DFT results

According to a mean-field microkinetic model on optB88-vdW//rev-vdW-DF2 (worse than guessing on published processes), thermal ALD of PtSi on Si-terminated PtSi(011) (axes b < a < c) from Pt(acac)2, then SiCl4, then H2 (doses: 10 Pa for 2 s then 100 Pa for 10 s then 100 Pa for 10 s, with 5 s purges, acac: acetylacetonate) (remark: this model missed its lab check; the model has no sink for the precursor's carbon, so any that stays limits growth; saturation is unsure, as dense layers rebuild the surface; no growth of PtSi, with solid SiO2 favoured; that may be false, as this functional puts deposition too far uphill; not yet steady) has a net Pt growth per cycle (200 °C) of 0.00 atoms/nm², a net Si growth per cycle (200 °C) of 0.00 atoms/nm², a net Pt growth per cycle (400 °C) of 0.068 atoms/nm² and a net Si growth per cycle (400 °C) of 0.041 atoms/nm².